Calculated properties

Compound  Space group  System  Method  Remark  Work function Φ [eV]
Zr₂Ti₂C₃  C2/m  (010)-oriented surface, film 6.5 angstroms in thickness  PBEsol  -  3.23
Sc₆Se₅S  C2/m  (010)-oriented surface, film 11.4 angstroms in thickness  r²SCAN  -  2.98
TaW  P1̄  (100)-oriented surface, film 10.5 angstroms in thickness  PBEsol  -  4.00
D022-TiNi₃  -  (100)-oriented surface, film 7.1 angstroms in thickness  PBEsol  -  4.46
Mg₃Ir₂PdIn₃  -  slab model of the (101̄0) surface, around 13 Å in thickness, indices relative to the ordered structure's axes, outermost In exchanged for Hg  HSE06  -  4.12
UFeAs₂  P4/nmm  (100)-oriented surface, film 3.9 angstroms in thickness  PBEsol+SOC  -  4.50
TaSi₂C₃  Cmc2₁  (110)-oriented surface, film 9.8 angstroms in thickness  r2SCAN+SOC  -  3.54
BaAl₂Ge₂  I4/mmm  (101)-oriented surface, film 16.1 angstroms in thickness  HSE06  -  4.03
PtSnTe  Pca2₁  (100)-oriented surface, film 9.7 angstroms in thickness  BEEF-vdW  -  4.74
Hf₄CuZn₃  P4/mmm  (110)-oriented surface, film 6.8 angstroms in thickness  r²SCAN  -  4.31
Pt₆Cu₅As  Immm  (001)-oriented surface, film 17.6 angstroms in thickness  BEEF-vdW  -  5.28
Ti₂Mo₂CN  Imm2  (010)-oriented surface, film 4.2 angstroms in thickness  LDA  -  4.17
VNiSi  Pnma  (100) surface, 8.9 Å film  r²SCAN  doubtful  4.80
Zr₂TaSe₆  -  neutral Ta-on-Zr antisite defect (Ta_Zr) in a sheet, cell size N_atoms = 36  LDA  -  5.27
CsCuF3  I4/mcm  (100) surface, 12.9 Å film  BEEF-vdW  -  6.03
Zr₂Pd₂AlSb  I4̄2d  (110)-oriented surface, film 11.0 angstroms in thickness  PBEsol  -  3.93